DFT results

- vacuum-separated Hf0.5Zr0.5O2 (111) slab containing 5 cation planes and constructed from the non-centrosymmetric orthorhombic structure (space group Pca2_1), polar along c, Hf and Zr ordered in alternate layers, positive face with 4 adsorbed H2O minus 1 H⁺, negative face with 4 adsorbed H2O plus 1 H⁺, all per 45 Å²: r²SCAN+rVV10 (remark: not checked against measurements; some molecules are loosely bound and turn easily; sensitive to the arrangement of H; the k-mesh can miss a band edge) depth of the bulk conduction band minimum below the vacuum level of the positive polar face 1.70 eV
- vacuum-separated ZrO2 (011) slab containing 8 cation planes and constructed from the non-centrosymmetric orthorhombic structure (space group Pca2_1), bulk polarization along c, 1×2 supercell, F⁻ bound to the positive termination and F in place of O on the negative one, 1 of each per 76 Å² cell: r²SCAN+rVV10 (remark: not checked against measurements; it may have no barrier to the lower form; only metastable; the k-mesh can miss a band edge) electron affinity (positive polarization face) 3.07 eV